First-principles data

compound & case & functional & remark & E(+3/+2) − E$_{v}$, m-HfO$_{2}$ [eV] \\
\hline
O vacancy plus H close to the interface between monoclinic-phase HfO$_{2}$(001) and amorphous SiO$_{2}$ & 0.2 Å into the monoclinic HfO2 from interface 1 & HSE06 & one site in one model; a metastable level; the passivant doesn't stay bonded at the defect; includes a wider rearrangement of the stack; its depth differs with its charge; this method missed its lab check & 4.68 \\